Computed values

r2SCAN+U run on yttrium nickel scandium oxide YNi2ScO7 (Imma) finished: formation enthalpy = -2.21 eV per atom
Boltzmann equation in PET-MAD, on a structure that the potential relaxed and DFT didn't run on Ca3Mg2O2N2 (P-3m1), temperature: 300, grain: 20 finished: directionally averaged lattice contribution to the thermal conductivity at 300 K (MLFF + BTE) = 9.27 W/(m K), mean lattice contribution to the thermal conductivity at 300 K with all elements monoisotopic (Boltzmann equation, machine-learnt potential) = 9.51 W/(m K), mean ratio of phonon linewidth to phonon frequency at 300 K from the Boltzmann equation with MLIP force constants = 1.97 %, wave-like tunneling fraction of κL at 300 K from the Boltzmann transport equation with a machine learning potential = 12.88 %, proportion of heat-carrying phonon scattering due to 4-phonon interactions at 300 K (Peierls-Boltzmann equation, machine-learning force field) = 9.9 %, MFP below which phonons contribute 50% of κ_lat at 300 K (ML potential, BTE) = 16.3 nm
r2SCAN run on Sr2HfTa3O7 (I4mm) finished: bulk modulus K = 177 GPa
r2SCAN+rVV10 run on thallium scandium telluride TlScTe2 (R-3m), (0001) surface plane, terminated at a different atomic plane (remark: may be polar) finished: surface energy per unit area = 0.68 J m⁻²
phonons at Γ and the response to a field (r2SCAN+rVV10) run on Ag2AuGe5P6 (I-42m), temperature: 900, bands: hse06, carriers: electrons, doping: 19 finished: zero-frequency dielectric constant ε(0) given to AMSET = 19.8, effective polar phonon energy = 13 meV
derived from HSE06 and from r2SCAN's bands fitted to HSE06's (with spin-orbit coupling) run on indium gallium aluminum nitride InGa12AlN14 (R3) finished: theoretical band gap with SOC = 2.88 eV
HSE06 run on BaTh2GeNb2O12 (C2/c) finished: theoretical Eg (direct) = 5.31 eV
phonons at Γ and the response to a field (r2SCAN) run on NaLi2BaYCd2Sb4 (P2_1/m), temperature: 600, bands: hse06, carriers: electrons, doping: 19 finished: zero-frequency dielectric constant ε(0) given to AMSET = 23.8, effective polar phonon energy = 19 meV
r2SCAN run on cesium mercury aluminum telluride CsHg2AlTe4 (P3_121) finished: magnetic moment = 0.00 μB per atom
PBEsol, harmonic run on Nd2Co3Al9 intermetallic (Cmcm) finished: PBEsol frequency of the lowest zone-center optical mode (imaginary given as negative) = 97 1/cm, highest zone-centre vibrational frequency in PBEsol neglecting LO–TO splitting = 383 1/cm, PBEsol-calculated frequency of the lowest-lying cell-doubling phonon (negative for an unstable mode) = 66 1/cm, PBEsol frequency of the most unstable phonon mode (negative, or 0 if no mode is unstable) = 0 1/cm, upper edge of the PBEsol phonon spectrum = 383 1/cm, average phonon frequency (PBEsol) = 232 1/cm
r2SCAN+U run on actinium copper oxide Ac2Cu2O5 (Pbam) finished: cell volume per atom = 13.3 Å³ per atom
r2SCAN run on potassium zinc aluminum sulfide KZnAlS3 (Cc) finished: shear modulus = 20 GPa, elastic modulus (E) = 54 GPa